- L21 AlCo2Mn: r²SCAN Co root mean square displacement (1D RMSD) at 298 K 0.060 Å, Mn root mean square displacement (1D RMSD) at 298 K 0.057 Å, Al root mean square displacement (1D RMSD) at 298 K 0.064 Å
- Sr3BiRhO6 (R-3c): r²SCAN Sr root mean square displacement (1D RMSD) at 298 K 0.078 Å, Bi root mean square displacement (1D RMSD) at 298 K 0.073 Å, Rh root mean square displacement (1D RMSD) at 298 K 0.058 Å, O root mean square displacement (1D RMSD) at 298 K 0.087 Å
- Au2SrTe2 (P-3m1, No. 164): r2SCAN+rVV10 Sr root mean square displacement (1D RMSD) at 298 K 0.114 Å, Au root mean square displacement (1D RMSD) at 298 K 0.144 Å, Te root mean square displacement (1D RMSD) at 298 K 0.128 Å
- Rh4Si3Sr (P4/mmm, No. 123): r²SCAN Sr root mean square displacement (1D RMSD) at 298 K 0.079 Å, Rh root mean square displacement (1D RMSD) at 298 K 0.067 Å, Si root mean square displacement (1D RMSD) at 298 K 0.076 Å
- K2CdSb(SH)S3 (P-1): r2SCAN+rVV10 K root mean square displacement (1D RMSD) at 298 K 0.169 Å, Cd root mean square displacement (1D RMSD) at 298 K 0.141 Å, Sb root mean square displacement (1D RMSD) at 298 K 0.126 Å, H root mean square displacement (1D RMSD) at 298 K 0.260 Å, S root mean square displacement (1D RMSD) at 298 K 0.152 Å
- benitoite-type BaO9Si3Sn: r²SCAN Ba root mean square displacement (1D RMSD) at 298 K 0.106 Å, Sn root mean square displacement (1D RMSD) at 298 K 0.065 Å, Si root mean square displacement (1D RMSD) at 298 K 0.065 Å, O root mean square displacement (1D RMSD) at 298 K 0.093 Å
- La3O6Y (Ia-3, No. 206): r²SCAN La root mean square displacement (1D RMSD) at 298 K 0.070 Å, Y root mean square displacement (1D RMSD) at 298 K 0.071 Å, O root mean square displacement (1D RMSD) at 298 K 0.086 Å
- Ba2Nb5O9 (P4/mmm): r²SCAN Ba root mean square displacement (1D RMSD) at 298 K 0.078 Å, Nb root mean square displacement (1D RMSD) at 298 K 0.052 Å, O root mean square displacement (1D RMSD) at 298 K 0.073 Å
- Ag3S4Sb (Pmn21, No. 31): r²SCAN Ag root mean square displacement (1D RMSD) at 298 K 0.209 Å, Sb root mean square displacement (1D RMSD) at 298 K 0.119 Å, S root mean square displacement (1D RMSD) at 298 K 0.153 Å
- BLaNi4 (P6/mmm, No. 191): r²SCAN La root mean square displacement (1D RMSD) at 298 K 0.081 Å, Ni root mean square displacement (1D RMSD) at 298 K 0.079 Å, B root mean square displacement (1D RMSD) at 298 K 0.076 Å
- BaGdO2 (R-3m, No. 166): r²SCAN Ba root mean square displacement (1D RMSD) at 298 K 0.078 Å, Gd root mean square displacement (1D RMSD) at 298 K 0.069 Å, O root mean square displacement (1D RMSD) at 298 K 0.083 Å
- magnesium orthotellurate (R-3, No. 148): r²SCAN Mg root mean square displacement (1D RMSD) at 298 K 0.072 Å, Te root mean square displacement (1D RMSD) at 298 K 0.052 Å, O root mean square displacement (1D RMSD) at 298 K 0.074 Å